Task: estimate the DFT (r2SCAN) result for neutral interstitial boron (B_i) in As2 Mg1 Pd7 Sb2 (space group C2/m) (48-atom supercell).
Answer: largest displacement magnitude among host-lattice atoms 0.229 Å

Q: What does DFT (r2SCAN) give for the neutral cesium self-interstitial (Cs_i) in Ag2 Bi1 Cs4 P1 (space group Amm2) (32-atom supercell)?
A: The largest displacement magnitude among host-lattice atoms is 1.736 Å.

Q: What does DFT (r2SCAN) give for a neutral vacancy on the selenium sublattice (V_Se) (site 4 of 5) in Ge7 Se7 Sn1 Te1 (space group Pmm2) (32-atom supercell) (remark: doubtful: the cells may differ in a second way, such as a distortion that only some of them made, so their differences needn't come from the stated change)?
A: The largest displacement magnitude among host-lattice atoms is 2.780 Å.

Task: estimate the DFT (r2SCAN) result for the neutral arsenic self-interstitial (As_i) in Al1 As6 In5 (space group Pm) (24-atom supercell).
Answer: largest displacement magnitude among host-lattice atoms 0.734 Å